1. Ti5Pd in Cmmm: TPSS density of states N(E) averaged over approximately EF ± 0.4 eV 1.468 states/eV per atom
2. ordered K2Na0.75Li0.25P in #44: GGA-PBEsol hole effective mass (harmonic mean over directions) 0.913 m_0, mixing energy relative to K2NaP and K2LiP in the P63/mmc structure 5.485 meV atom⁻¹
3. InAl2P2As in #186, Si_{As}, 1 in 8: SCAN+rVV10 (remark: doubtful: the moment doesn't fit the electron count, so bands are partly filled on this k-mesh) total spin moment per cell 0.556 μ_B, highest spin magnetic moment among all atomic sites 0.095 μ_B
4. Ag3Cd in #221: GGA-PBEsol density of states N(E) averaged over approximately EF ± 0.4 eV 0.262 states/eV per atom
5. PbCd3S4 in Cm, (010) surface, 8.4 Å film: HSE computed E_gap 2.36 eV
6. cubic rubidium hexafluorotitanate(IV), neutral O_{i}, 36-atom cell: GGA-PBEsol computed largest energy gap near the Fermi level 3.276 eV, computed E_gap (HOMO-LUMO) 3.276 eV
7. YRh3P in I4mm, (100) surface, 3.9 Å film: HSE density of states N(E) averaged over approximately EF ± 0.2 eV 0.311 states/eV per atom
8. Ag2CuSbS4 in I-42m, I substituting for S, 1 in 16: optPBE-vdW (remark: doubtful: it includes the strain energy of another functional's geometry) substitutional energy -0.08 eV
9. Hf3Ti2Sb3 in #193, neutral Sb_{Ti}, 32-atom cell, from the pure elements: GGA-PBEsol formation energy E_f 3.19 eV
10. MgBeSe2 in Cm: LDA (remark: doubtful: it includes the strain energy of another functional's geometry) ΔHf -0.97 eV per atom
11. BaMg3La2 in #123, (101) face, 11.4 Å film: r2SCAN+D3(BJ) density of states N(E) averaged over approximately EF ± 0.2 eV 1.158 states/eV per atom
12. YZr2Ni9 in #166: HSE density of states N(E) averaged over approximately EF ± 0.4 eV 0.592 states/eV per atom